First-principles data

low-density amorphous structure of InGaZnO4 at 4.75 grams per cubic centimetre, O atom (bonded to 2 In and 1 Ga; 3.81 Å from the defect) at interstitial H (charge -1; as H on metal; nearest metals In at 1.7 Å, Ga at 2.8 Å, Ga at 3.5 Å and Zn at 3.7 Å); LAK on r²SCAN geometries (remark: such values missed their lab check; a learned potential made the glass; usually not the lowest form at this charge); NQCC C_Q for ¹⁷O 5.51 MHz